1. HfTaB2 in Amm2: r2SCAN nearest neighbours (B–B) 1.87 Å, nearest neighbours (Ta–B) 2.42 Å, nearest neighbours (Hf–B) 2.47 Å
2. Na2Pu2TiSe6 in C2/m: r2SCAN+rVV10 nearest neighbours (Ti–Se) 2.60 Å, nearest neighbours (Pu–Se) 2.88 Å, nearest neighbours (Na–Se) 2.95 Å
3. K3NaPu2O6 in C2/m: r2SCAN nearest neighbours (Pu–O) 2.25 Å, nearest neighbours (Na–O) 2.49 Å, nearest neighbours (K–O) 2.64 Å
4. Sr4As2O in P21/m: r2SCAN+rVV10 nearest neighbours (Sr–O) 2.28 Å, nearest neighbours (Sr–As) 3.05 Å
5. C18H20MnN4O8 in P-1: r2SCAN+rVV10 nearest neighbours (H–O) 0.98 Å, nearest neighbours (H–C) 1.08 Å, nearest neighbours (C–O) 1.20 Å, nearest neighbours (N–C) 1.20 Å, nearest neighbours (C–C) 1.38 Å, nearest neighbours (Mn–O) 2.13 Å
6. ZrIrGa in Pnma: r2SCAN nearest neighbours (Ir–Ga) 2.53 Å, nearest neighbours (Zr–Ir) 2.65 Å
7. Tl3PmAc2S6 in C2/m: r2SCAN+rVV10 nearest neighbours (Pm–S) 2.84 Å, nearest neighbours (Ac–S) 2.98 Å, nearest neighbours (Tl–S) 3.21 Å
8. CaBi2O4 in Fdd2: r2SCAN nearest neighbours (Bi–O) 2.16 Å, nearest neighbours (Ca–O) 2.35 Å
9. Sr3Rh2Zn3 in Pnma: r2SCAN nearest neighbours (Rh–Zn) 2.55 Å, nearest neighbours (Sr–Zn) 3.01 Å, nearest neighbours (Sr–Rh) 3.10 Å
10. RbFeCrS3 in P2_1/m: r2SCAN nearest neighbours (Fe–S) 2.25 Å, nearest neighbours (Cr–S) 2.37 Å, nearest neighbours (Rb–S) 3.27 Å
11. BaSrTe4 in P4/nbm: r2SCAN+rVV10 nearest neighbours (Te–Te) 2.79 Å, nearest neighbours (Sr–Te) 3.44 Å, nearest neighbours (Ba–Te) 3.57 Å
12. CaHf2Pd3 in P4/mmm: r2SCAN nearest neighbours (Hf–Pd) 2.74 Å, nearest neighbours (Ca–Pd) 3.25 Å